Calculated properties

* Li2ZnZrO4 [I-4m2]: r²SCAN density 4.91 g/cm³, energy above competing phases 46 meV/atom, cohesive energy 5.29 eV/atom
* Y2AgSiAs [R3m]: r²SCAN density 5.72 g/cm³, energy above competing phases 86 meV/atom, cohesive energy 4.76 eV/atom, states at Fermi level 0.39 per eV per atom